DFT results

Within r2SCAN+rVV10, Lu2PtCO2 [#71] is found to have a density of 11.46 g/cm³, an energy above competing phases of 196 meV/atom, a cohesive energy of 7.12 eV/atom and a states at Fermi level of 0.13 per eV per atom.

Within DFT (r2SCAN), BeB2Se4 [I-42m] is found to have a density of 4.87 g/cm³, an energy above competing phases of 112 meV/atom and a cohesive energy of 4.06 eV/atom.

Within DFT (r2SCAN), Rb2NbVO6 [C2221] is found to have a density of 3.85 g/cm³ and a cohesive energy of 5.58 eV/atom.

PtBeSi3 [#8] was studied in DFT (r2SCAN), where its density equals 6.15 g/cm³, its cohesive energy equals 4.86 eV/atom and its states at Fermi level equals 0.174 per eV per atom.

HoO(IO3) [#29] was studied in r2SCAN+D4, where its density equals 7.17 g/cm³ and its energy above competing phases equals -29 meV/atom.

Ni5ZnSe [P4/mmm] was studied in DFT (r2SCAN), where its density equals 8.65 g/cm³, its cohesive energy equals 4.01 eV/atom and its states at Fermi level equals 0.303 per eV per atom.

Within DFT (r2SCAN), SrB2S4 [#148] is found to have a density of 2.49 g/cm³, an energy above competing phases of 13 meV/atom and a cohesive energy of 4.80 eV/atom.

Within r2SCAN+rVV10, LaAuSb2 [#129] is found to have a density of 8.98 g/cm³, an energy above competing phases of 237 meV/atom, a cohesive energy of 4.05 eV/atom and a states at Fermi level of 0.36 per eV per atom.

Within DFT (r2SCAN), Zr3Cd [#123] is found to have a density of 7.10 g/cm³, an energy above competing phases of 13 meV/atom and a states at Fermi level of 0.91 per eV per atom.

Within DFT (r2SCAN), Li2Nd2Ti3O10 [#14] is found to have a density of 5.25 g/cm³ and an energy above competing phases of 4 meV/atom.

Ru3Rh3Sn2B [#189] was studied in DFT (PBE), where its density equals 10.82 g/cm³, its energy above competing phases equals 262 meV/atom, its cohesive energy equals 5.63 eV/atom and its states at Fermi level equals 0.92 per eV per atom.

OsAsP [#31] was studied in vdW-DF3-opt2, where its density equals 10.25 g/cm³ and its energy above competing phases equals 4 meV/atom.

HgO [Cmcm] was studied in r2SCAN+rVV10, where its density equals 10.83 g/cm³ and its cohesive energy equals 2.19 eV/atom. Measurements on HgO (Pnma) find a density of 11.14 g/cm³ (293 K, red form) and a cohesive energy of 401.32 kJ/mol (enthalpy of atomisation at 298.15 K).

Rb2Ga12Se13 [#1] was studied in r2SCAN+rVV10, where its density equals 4.19 g/cm³, its energy above competing phases equals 32 meV/atom and its cohesive energy equals 3.47 eV/atom.

Within r2SCAN+rVV10, Hg3TaOF5 [Cm] is found to have a density of 9.23 g/cm³, an energy above competing phases of 46 meV/atom, a cohesive energy of 3.99 eV/atom and a states at Fermi level of 0.10 per eV per atom.

SbAsTe3 [#156] was studied in optB86b-vdW, where its density equals 6.22 g/cm³ and its energy above competing phases equals 19 meV/atom.

Bi2Te [#164] was studied in DFT (PBEsol), where its density equals 8.91 g/cm³ and its states at Fermi level equals 0.05 per eV per atom.

Sr3B2Se6 [#167] was studied in r2SCAN+rVV10, where its density equals 4.33 g/cm³, its energy above competing phases equals 51 meV/atom and its cohesive energy equals 4.49 eV/atom.

L21 MgNi2Sn was studied in DFT (r2SCAN), where its density equals 7.58 g/cm³, its energy above competing phases equals 14 meV/atom, its cohesive energy equals 3.80 eV/atom and its states at Fermi level equals 0.48 per eV per atom.

LaRu2Si2 [I4/mmm] was studied in DFT (r2SCAN), where its density equals 7.38 g/cm³, its cohesive energy equals 6.12 eV/atom and its states at Fermi level equals 0.372 per eV per atom.

Within DFT (r2SCAN), LuNiPH [#129] is found to have a density of 9.02 g/cm³, a cohesive energy of 4.67 eV/atom and a states at Fermi level of 0.47 per eV per atom.

Li2CdMnF6 [#146] was studied in r2SCAN+U, where its density equals 4.34 g/cm³ and its energy above competing phases equals 34 meV/atom.

Mg(IO3)2 [#143] was studied in r2SCAN+rVV10, where its density equals 4.97 g/cm³, its energy above competing phases equals 18 meV/atom and its cohesive energy equals 3.44 eV/atom.

SrTi2SnO6 [#160] was studied in DFT (r2SCAN), where its density equals 5.37 g/cm³, its energy above competing phases equals 67 meV/atom and its cohesive energy equals 6.09 eV/atom.

Within DFT (r2SCAN), ThAuSn [#186] is found to have a density of 12.01 g/cm³, an energy above competing phases of 74 meV/atom, a cohesive energy of 4.88 eV/atom and a states at Fermi level of 0.64 per eV per atom.

BiNb2S4 [#166] was studied in DFT (r2SCAN), where its density equals 5.90 g/cm³, its energy above competing phases equals 27 meV/atom, its cohesive energy equals 4.92 eV/atom and its states at Fermi level equals 0.53 per eV per atom.

Within DFT (r2SCAN), BiAlO4 [#109] is found to have a density of 7.39 g/cm³, an energy above competing phases of 97 meV/atom and a cohesive energy of 4.72 eV/atom.

Within DFT (r2SCAN), Nb3SnH [#40] is found to have a density of 8.57 g/cm³, an energy above competing phases of -36 meV/atom, a cohesive energy of 5.27 eV/atom and a states at Fermi level of 0.28 per eV per atom.

RbAuTe [#187] was studied in r2SCAN+rVV10, where its density equals 6.90 g/cm³, its cohesive energy equals 3.12 eV/atom and its states at Fermi level equals 0.027 per eV per atom.

chalcopyrite NaPN2 [I-42d] was studied in DFT (r2SCAN), where its density equals 3.17 g/cm³, its energy above competing phases equals -210 meV/atom and its cohesive energy equals 4.31 eV/atom.

Within DFT (r2SCAN), ordered Sr0.5Ca0.5TeO3 [#14] is found to have a density of 4.91 g/cm³ and a cohesive energy of 4.64 eV/atom.

Nb2ReRu [Fm-3m] was studied in DFT (r2SCAN), where its density equals 12.27 g/cm³, its cohesive energy equals 6.97 eV/atom and its states at Fermi level equals 0.74 per eV per atom.